PBEsol run on Ru3MoSi2, (110)-oriented film, roughly 8 angstroms thick, using the ordered phase's crystallographic axes, outermost ruthenium atoms replaced by nickel finished: E_vac − EF = 4.62 eV
PBEsol run on tetragonal SnInCu in #131, (101) facet, thickness t = 14.6 Å finished: E_vac − EF = 4.22 eV
HSE12 run on tetragonal AuPt2Hf in #123, (110) facet, thickness t = 12.2 Å finished: E_vac − EF = 4.85 eV
r²SCAN run on tetragonal GaZn3Ba in #107, (100) facet, thickness t = 6.7 Å finished: E_vac − EF = 3.20 eV